DFT results

| Crystal | System | Theory | Remark | Result |
|---|---|---|---|---|
| restructured amorphous InGaZnO$_{4}$ bearing OH groups, of which 1.7 per nm² have been replaced with bromine | reaction OH(surface) + 1/2 Br2(g) → Br(surface) + 1/2 O2(g) + 1/2 H2(g), A = 1.16 nm² per surface cell | RPBE//r²SCAN+rVV10 | not checked against measurements; one patch of a glass that a learned potential made | mean reaction energy (from zero up to this coverage) 1.03 eV |
| alpha-quartz silica | substitutional aluminum on the silicon site (AlSi), charge 0, spin 1/2, about C1 symmetry, nucleus: O with 1 Si at 1.60 Å and 1 Al at 1.71 Å, 2.67 Å from the atom with the most spin | r²SCAN on HSE06 geometries | HSE06, which gave the structure, may spread the hole too far | net spin on the atom (in its Voronoi cell) 0.167 electrons |